{"formula": "ZnO", "case": "S_O, net magnetization 0 μB (q = +2), 1 μB (q = +1)", "xc": "DD-r2SCAN", "remark": "one charge is never the lowest (negative U); one vibration describes it poorly; such barriers missed their lab check, and real ones can be far lower", "classical hole-capture energy barrier from the crossing of the configuration-coordinate curves, initial charge +1 [eV]": 0.93}
{"formula": "amorphous In-Zn oxide (In:Zn = 1:1)", "case": "O atom (bonded to 3 In; to 4 In without the defect; 2.03 Å from the defect) at an O vacancy holding two H (charge 0; as two H on metals; the missing O was bonded to 3 In; nearest metals In at 1.9 Å, In at 2.3 Å, In at 2.4 Å, Zn at 3.2 Å and Zn at 3.3 Å)", "xc": "r²SCAN", "remark": "not checked against measurements; a learned potential made the glass; includes a lasting rearrangement of the glass; with the core hole its sign may differ", "initial-state chemical shift of the O 1s binding energy from its mean in the defect-free film [eV]": -0.06, "initial-state O 1s core-level binding energy shift relative to the same atom in the defect-free structure [eV]": -0.05}